Calculations on chalcopyrite CuBSe2 (uniaxially strained by -3% along [110]) with r2SCAN meta-GGA yield a volume per atom of 16.6 Å³/atom.